Calculated properties

Crystal  Space group  Theory  Result
monoclinic Ca4SiBi  C2/c, no. 15  DFT-r2SCAN  unscreened plasma frequency 2.02 eV; RMS Fermi velocity 4.68 ×10⁵ m/s; electrical resistivity times electron MFP 64.6 ×10⁻¹⁶ Ω m²; minimum plasma energy ħω_p 0.50 eV; ħω_p (max) 3.39 eV; product of bulk resistivity and mean free path (ρ0λ) along the optimal axis 24.4 ×10⁻¹⁶ Ω m²
tetragonal Mg2GaAl9  P4/mmm, no. 123  DFT-r2SCAN  ε″ (interband, 0.5 eV) 219; ε″ (interband, 0.75 eV) 105; ε″ (interband, 1 eV) 55; ε″ (interband, 1.25 eV) 36; ε″ (interband, 1.5 eV) 34; ε″ (interband, 2 eV) 32